DFT results

| Compound | Space group | Method | Limiting barrier from rutile TiO2 by HSE06 [eV] | Barrier for electrons from rutile TiO2 by HSE06 at the most stable face [eV] | Barrier for holes from rutile TiO2 by HSE06 [eV] |
|---|---|---|---|---|---|
| CuAlSiSe₄ (100) | I4̄, tetragonal | band alignment (HSE06, as a correction to r²SCAN+rVV10) | -1.50 | 1.21 | -1.50 |